Calculated properties

Crystal; Symmetry; Functional; K0 [GPa]
HfNbSi2; Pmc2_1, orthorhombic; DFT (r2SCAN); 177
ZrTiS6; Pm, monoclinic; r2SCAN+rVV10; 43
Cu3ScS3; R-3, rhombohedral; DFT (r2SCAN); 89
Hf3NbC4; R-3m; DFT (r2SCAN); 262
Nb4GaAl; P4/mcc, tetragonal; DFT (r2SCAN); 172
La6In2N; Fm-3m; DFT (r2SCAN); 42
KAu4Sn6; Fddd, orthorhombic; DFT (r2SCAN); 64
La6SbS5; C2/m, monoclinic; r2SCAN+rVV10; 80